First-principles data

optB88-vdW//rev-vdW-DF2 predicts that CH3C(CH2)C(CH3)CH2O on the (10-15) surface of ruthenium (remark: the same calculation in rev-vdW-DF2 missed its lab check) has a formation energy (against CH4(g), H2O(g) and H2(g)) of 3.03 eV.

r2SCAN meta-GGA predicts that a V_O+2H complex in a-InGaO (In:Ga = 3:1) (site-averaged, EF at the CBM, relative to ½O2 and ½H2) (remark: a learned potential made the glass; not checked against measurements) has a formation energy (charge +2) of 2.09 eV and a formation energy (charge 0) of 4.28 eV.

rev-vdW-DF2 gives CHNH2* on N/Ti-terminated TiN(100) (remark: this method missed its lab check) a formation energy (against CH4(g), NH3(g) and H2(g)) of 1.80 eV.

rev-vdW-DF2 gives SiF2CH3 adspecies on the Si termination of C54 TiSi2(111) (remark: this method missed its lab check) a formation energy (against CH4(g), SiH4(g), HF(g) and H2(g)) of -2.80 eV.

RPBE//rev-vdW-DF2 gives Co(CO) adsorbed on Si-terminated CoSi2(111) with 16.1 × 10¹⁴ atoms/cm² of predeposited Si (1.12 nm² surface supercell) (remark: the same calculation in rev-vdW-DF2 missed its lab check on clean surfaces) a formation energy (against Co(s), CH4(g), H2O(g) and H2(g)) of 1.36 eV and a change in adsorption energy from the clean surface (positive if weaker) of 0.71 eV.

rev-vdW-DF2 gives BBr on the (321) surface of molybdenum (remark: this method missed its lab check; some starts fell apart, so it may be short-lived) a formation energy (against BH3(g), HBr(g) and H2(g)) of -2.91 eV.

HISS gives one F atom replacing one O atom in amorphous In-Ga oxide (In:Ga atomic ratio 1:5) (O site originally coordinated by three Ga at 1.85, 1.87 and 1.95 Å, Fermi level at the CBM, relative to ½F2 and ½O2) (remark: a learned potential made the glass; not checked against measurements; one site in one model; may include the glass's own relaxation; the ion has left its site, so it's more like an interstitial near a neutral vacancy) a formation energy (charge -1) of 0.40 eV.

HSE06 (relaxed in HSE06) gives a peroxide center from intrinsic hole trapping (q = +2) in amorphous indium-gallium-zinc oxide with a metal atom ratio of 1:1:2 (on atoms within a few Å of an O site at the top of the valence band, originally bonded to Ga at 1.82 Å, Zn at 1.90 Å, Zn at 2.03 Å, Zn at 2.22 Å, Fermi level at the conduction band minimum, against the perfect film) (remark: a learned potential made the glass; not checked against measurements, and a related check on crystals missed; one site in one model) a formation energy (charge +2) of 3.59 eV.

HISS gives an intact O2 molecule in the interstitial space of amorphous In–Ga–Zn oxide (In/Ga/Zn = 2/3/1) (cavity-adjacent site, triplet η¹-O2 on In when q = 0, r(In–O) = 2.56 Å, terminal O not metal-coordinated, EC − EF = 0, relative to O2(g)) (remark: a learned potential made the glass; not checked against measurements, and a related check on crystals missed; without dispersion; one site in one model) a formation energy (charge 0) of 1.19 eV, a formation energy (charge -1) of 0.19 eV and a formation energy (charge -2) of -0.89 eV.

r2SCAN+rVV10//rev-vdW-DF2 gives Ir(CH2CHCH)(CO)3* on Al/Ir-terminated IrAl(110) (remark: the same calculation in rev-vdW-DF2 missed its lab check) a formation energy (against Ir(s), CH4(g), H2O(g) and H2(g)) of 7.61 eV.

r2SCAN+rVV10//rev-vdW-DF2 predicts that BCl on the (211) surface of rhodium (remark: the same calculation in rev-vdW-DF2 missed its lab check; the slab's lower magnetic state isn't used) has a formation energy (against BH3(g), HCl(g) and H2(g)) of -3.42 eV.

HISS gives an interstitial H2 molecule in amorphous In-Zn oxide (In:Zn = 1:3) (mean over sites beside voids, Fermi level at the conduction band minimum, against H2 gas) (remark: a learned potential made the glass; not checked against measurements) a formation energy (charge 0, where H2 stays whole) of 0.37 eV.

r2SCAN meta-GGA gives interstitial oxygen in amorphous InGaZnO4 quenched at 270 K/ps (at a site where it rests at charge 0 as a peroxide ion, with O bonded to Zn at 2.00 Å, In at 2.07 Å, Ga at 2.30 Å, and O bonded to Ga at 1.95 Å, In at 2.31 Å, In at 2.56 Å, Fermi level at the conduction band minimum, against ½O2) (remark: a learned potential made the glass; not checked against measurements, and a related check on crystals missed; a single hole may be bound too weakly; one site in one model) a formation energy (charge -1) of 0.18 eV.

HSE06 hybrid DFT gives one N atom replacing one O atom in amorphous In-Ga oxide (In:Ga atomic ratio 1:1) (in place of an O atom that was bonded to Ga at 1.98 and 2.04 Å and In at 2.16 and 2.54 Å, Fermi level at the bottom of the conduction band, with 1/2 N2 and 1/2 O2 as references) (remark: a learned potential made the glass; not checked against measurements, and a related check on crystals missed; one site in one model) a formation energy (charge +1) of 5.21 eV and a formation energy (charge -1) of 3.60 eV.

rev-vdW-DF2 gives Rh(CH3C(O)CC(CH3)O)/RhAl(110) (Al/Rh termination) (remark: this method missed its lab check) a formation energy (against Rh(s), CH4(g), H2O(g) and H2(g)) of 5.28 eV.

optB88-vdW//rev-vdW-DF2 predicts that Mo(CH3C(CH2)(CH3)N)((CH3)3CN) adsorbed on Si-terminated Mo3Si(110) (remark: the same calculation in rev-vdW-DF2 missed its lab check) has a formation energy (against Mo(s), CH4(g), NH3(g) and H2(g)) of 4.55 eV.